First-principles data

At the HSE level, Sr2YSbO6 (P21/c) shows a calculated band gap of 5.8 eV. According to r²SCAN, IrCu2Ag (#187) has a calculated band gap of 0.0 eV. At the HSE level, As16O41 (#5) shows a calculated band gap of 3.1 eV. According to r²SCAN, SrTa3Au (#51) has a calculated band gap of 0.0 eV. At the HSE level, BaMn2P2 (#139) shows a calculated band gap of 1.0 eV. According to r2SCAN+rVV10, MgB2C2 (#60) has a calculated band gap of 1.2 eV. According to HSE, Si4C3NF (#62) has a calculated band gap of 2.6 eV. At the r²SCAN level, Ba3YN3 (#14) shows a calculated band gap of 1.0 eV. According to r²SCAN, Mn2FeCo (#216) has a calculated band gap of 0.0 eV. According to HSE, NaLiMgS2 (#156) has a calculated band gap of 4.0 eV. At the r²SCAN level, Li6LaAs3 (P31m) shows a calculated band gap of 1.1 eV. According to HSE06+D3, BiPtTiO6 (#19) has a calculated band gap of 1.1 eV. According to r²SCAN, TeO2F2 (#109) has a calculated band gap of 1.6 eV. At the r2SCAN+U+rVV10 level, CrSn2O6 (#162) shows a calculated band gap of 0.0 eV.